amorphous-phase HfSiO4, reaction Hf-O + H2 → Hf-H + H-O of one molecule with one Hf-O bond, at one 2.24 Å bond picked as typical, with the attacked Hf bonded to 6 O, and the leaving O to 1 Si and 2 Hf at angles of 104° and 127° to the bond, before the molecule comes; r2SCAN+rVV10 (remark: a learned potential made the glass); Bader charge of the attacked Hf 2.66 e; Bader charge of the leaving O -1.51 e
amorphous-phase Hf2Si2O5N2, reaction Hf-N + H2O → Hf-OH + H-N of one molecule with one Hf-N bond, at one 2.17 Å bond picked as typical, with the attacked Hf bonded to 3 N and 5 O, and the leaving N to 1 Si and 3 Hf at angles of 90°, 109° and 125° to the bond, in the product; r2SCAN+rVV10 (remark: a learned potential made the glass; other bonds change too; the attacked bond doesn't fully break); Bader charge of the attacked Hf 2.55 e; Bader charge of the leaving N -1.79 e; Bader charge of the molecule's O -1.34 e; Bader charge of the transferred H 0.39 e